Crystal  Case  Functional  Remark  Classical e⁻ capture barrier (CCD curve crossing, q_initial = +1) [eV]
anatase O2Ti  Ti-site Mn (MnTi), total magnetic moment 2 μB for q = +1 and 3 μB for q = 0  DD-r²SCAN  the same atoms are lower as another defect; the spin is unsure; may be a broken-symmetry spin state; such barriers missed their lab check, and real ones can be far lower  0.66